DFT results

compound; system; method; result
zinc-blende beryllium selenide; ε = +2.4% along [110], all other strain components zero; PBE; "energy relative to the unstrained cell 4.663 meV/atom; uniaxial stress, positive in tension 3.448 GPa"
T2-MgAl2C2; uniaxial strain ∥ [11-20]: +1%; PET-OMat-S (machine-learned potential); "energy relative to the unstrained cell 0.690 meV/atom; uniaxial stress, positive in tension 2.102 GPa"
zinc-blende indium monophosphide; ε = +2% along [111], all other strain components zero; GFN1-xTB (tight binding); "energy relative to the unstrained cell 3.669 meV/atom; uniaxial stress, positive in tension 2.188 GPa"
hexagonal close-packed rhenium; (0001)-plane biaxial strain: +2.4%, cell clamped out of plane; PET-OMAD-S (machine-learned potential); "energy relative to the unstrained cell 40.26 meV/atom; mean in-plane stress, positive in tension 17.13 GPa"